Computed values

ScInWO₆ (P3̄1c, No. 163) | HSE06 (remark: without LO-TO splitting) | ω_max(Γ) 834 cm-1
BaCaNi2Si2 (P4mm) | r2SCAN | bulk modulus B 29 GPa